{"compound": "orthorhombic RhFeCaP₂", "space_group": "F222", "system": "F222 site ordering", "method": "PBEsol+DMFT", "largest lasting moment of a d shell in the paramagnet [μB]": 0.389, "largest instantaneous moment of a d shell [μB]": 1.719, "mass enhancement of the quasiparticles": 1.322}
{"compound": "tetragonal Ni₂UGe₂", "space_group": "I4/mmm", "system": "+3% isotropic strain within the (100) plane", "method": "PBEsol+SOC", "density of states within about 0.4 eV of the Fermi level [states/eV per atom]": 1.548, "largest spin moment on one atom [μB]": 1.535, "largest orbital moment on one atom, in size [μB]": 2.373}
{"compound": "monoclinic Ni₂CoWMoSi₄", "space_group": "C2", "system": "P = 16 GPa", "method": "rev-vdW-DF2", "density of states within about 0.4 eV of the Fermi level [states/eV per atom]": 0.470}
{"compound": "hexagonal FeNi₃", "space_group": "P6₃/mmc", "method": "HSE06 hybrid DFT", "net magnetic moment [μB/atom]": 1.50, "measured": "FeNi3 (Cu3Au type, Pm-3m): saturation moment per atom 1.2 μB (ordered, approximate)"}
{"compound": "cubic MnCrMo₂", "space_group": "Fm3̄m", "method": "HSE06 hybrid DFT", "formation energy [eV/atom]": 0.77}
{"compound": "orthorhombic Ni₆CoFe₅", "space_group": "Cmmm", "method": "EAM (force field)", "bulk modulus [GPa]": 146}
{"compound": "Ca2LaInS4", "space_group": "P2/m", "method": "PET-OMat-S+D3(BJ) (machine-learned potential)", "volume [Å³/atom]": 24.7}
{"compound": "trigonal Zn₅HgSe₂Te₄", "space_group": "P3m1", "method": "DFT (PBEsol)", "volume [Å³/atom]": 27.0}